At the r2SCAN+rVV10 with HSE06 band edges level, InP(110) grown on AlSb(110) (remark: this method missed its lab check) shows a conduction offset (film less substrate) of -0.86 eV.
At the r2SCAN+rVV10 with HSE06 band edges level, I4/mmm Sm2O2Te(101) on Pnma GeSe(100) (remark: 4f levels left out) shows a valence offset (film less substrate) of 0.52 eV and a conduction offset (film less substrate) of 1.22 eV.
At the r2SCAN with HSE06 band edges level, Ga2AsSb(110) covered by Al (remark: this method failed a lab check: a barrier's change between two contacts on one III–V crystal; this method failed a lab check: a barrier's change between two nitrides or other such compounds on Si or Ge) shows an electron barrier of 0.19 eV and a hole barrier of 0.22 eV.
According to r2SCAN+rVV10 with HSE06 band edges, AgScO2(01-12) grown on NaRhO2(10-14) has a valence offset (film less substrate) of -0.73 eV and a conduction offset (film less substrate) of -0.46 eV.
At the r2SCAN with HSE06 band edges level, 6H-SiC(0001) covered by LaPd5 (remark: this method failed its lab check) shows an electron barrier of 1.32 eV and a hole barrier of 1.59 eV.
According to r2SCAN meta-GGA, diamond(001) covered by Sb has an interface energy of 3.92 J/m².
At the r2SCAN meta-GGA level, a film of largely disordered Tl3Ti on a-HfO2, interfacial oxygen 7 nm⁻² (remark: a learned potential made the glass) shows a work function of the parted electrode of 4.260 eV.
At the r2SCAN+rVV10 level, the ferroelectric orthorhombic ZrO2(100)/Mo(100) interface (remark: an idealized interface; this method failed its lab check) shows an inverse interface capacitance with frozen ions of -1.5 m²/F and an added equivalent oxide thickness with frozen ions of -0.5 Å.
At the r2SCAN+rVV10 level, Cmcm NbB(010) on Pnma YScO3(001) (remark: this method failed a lab check: work of separation) shows a work of separation of 2.64 J/m².
According to r2SCAN meta-GGA, TiSi(010)/Si(110) interface with Mo substituted for Ti (0.8×10¹⁴ cm⁻²) (remark: an idealized interface; this method failed its lab check) has a shift of the electron barrier (doped less clean) of 0.00 eV.
According to r2SCAN+rVV10 with HSE06 band edges, Ag2SiO3(011) grown on Te(10-10) has a valence offset (film less substrate) of -0.85 eV and a conduction offset (film less substrate) of 0.76 eV.
According to r2SCAN+rVV10, the YMg(100)/BiOI(001) interface has a shortest distance across of 3.02 Å and an interface dipole of -2.19 eV.
At the r2SCAN+rVV10 level, the Pd2B(110)/AlGaAs2(100) [zincblende (110)] interface (remark: this method failed a lab check: work of separation) shows a work of separation of 1.60 J/m².
According to r2SCAN+rVV10 with HSE06 band edges, the Pd3S(110)/ZrMo2O8(001) interface (remark: this method failed a lab check: a barrier's change between two metals on one substrate) has an electron barrier of 0.62 eV and a hole barrier of 3.70 eV.
At the r2SCAN with HSE06 band edges level, InAs(001) covered by IrO2 (remark: this method failed a lab check: a barrier's change between two contacts on one III–V crystal; this method failed a lab check: a barrier's change between two nitrides or other such compounds on Si or Ge) shows an electron barrier of -0.22 eV and a hole barrier of 0.47 eV.
According to a dielectric-dependent hybrid+SOC, the junction between β-In0.5Ga1.5O3 and β-In0.25Ga1.75O3, strained to β-Al0.25In0.5Ga1.25O3 (010) has an electron barrier from the first layer into the second of 0.193 eV, a calculated first layer's gap of 4.416 eV and a calculated second layer's gap of 4.652 eV.
According to r2SCAN meta-GGA, the a-Er0.6Nb0.4O1.9–GaN interface (remark: a learned potential made the glass) has an insulator density of 6.762 g/cm³ and an insulator's optical permittivity of 4.037.
At the r2SCAN+rVV10 level, the AlGaAs2(100) [zincblende (110)]/rhombohedral BaTiO3(11-20) interface shows a work of separation of 1.66 J/m², a shortest distance across of 1.81 Å and an interface dipole of 1.88 eV.
According to dielectric-dependent PBE0, the a-Si0.9Ca0.1O1.9–4H-SiC interface (remark: a learned potential made the glass) has a calculated insulator gap of 8.662 eV.
According to r2SCAN with HSE06 band edges, AlAs(001) covered by NiGe (remark: this method failed a lab check: a barrier's change between two contacts on one III–V crystal; this method failed a lab check: a barrier's change between two nitrides or other such compounds on Si or Ge) has an electron barrier of 0.83 eV and a hole barrier of 1.16 eV.
At the r2SCAN+rVV10 with HSE06 band edges level, Ga(010)/polar orthorhombic hafnia-type ZrO2(210) shows an electron barrier of 1.94 eV.
At the dielectric-dependent PBE0 level, amorphous Nb0.6Ta0.4O1.82N0.45 on InAs (remark: a learned potential made the glass; this method failed its lab check) shows a calculated insulator gap of 4.069 eV.
At the r2SCAN+rVV10 level, Pm-3m NiAl(110) on Fm-3m PbSe(110) (remark: this method failed a lab check: work of separation) shows a work of separation of 1.05 J/m².
At the r2SCAN+rVV10 level, ZrTiSe4 in bilayer form (remark: this method failed a lab check: work of separation) shows a work of separation of 0.312 J/m².